## PtUO$_4$ [#12], temperature: 600, doping: 20
DFT (r2SCAN) results
electron conductivity effective mass m*$_c$ (n = 10²⁰ cm⁻³, T = 600 K): 11.60 m₀
n-type N$_v$*K* at 600 K and a carrier density of 10²⁰ cm⁻³: 0.5
n-type PF_max (best axis, 600 K, τ = 10 fs): 31.2 μW/(cm K²)
hole conductivity effective mass m*$_c$ (p = 10²⁰ cm⁻³, T = 600 K): 1.73 m₀
p-type N$_v$*K* at 600 K and a carrier density of 10²⁰ cm⁻³: 2.9
(S²σ)_max for hole doping along the highest-PF axis (CRTA, τ = 10 fs, T = 600 K): 81.0 μW/(cm K²)

## NaCuTe [#129], temperature: 600, doping: 20
DFT (r2SCAN) results
electron conductivity effective mass m*$_c$ (n = 10²⁰ cm⁻³, T = 600 K): 0.27 m₀
n-type N$_v$*K* at 600 K and a carrier density of 10²⁰ cm⁻³: 3.1
n-type PF_max (best axis, 600 K, τ = 10 fs): 57.4 μW/(cm K²)
hole conductivity effective mass m*$_c$ (p = 10²⁰ cm⁻³, T = 600 K): 0.74 m₀
p-type N$_v$*K* at 600 K and a carrier density of 10²⁰ cm⁻³: 1.7
(S²σ)_max for hole doping along the highest-PF axis (CRTA, τ = 10 fs, T = 600 K): 35.1 μW/(cm K²)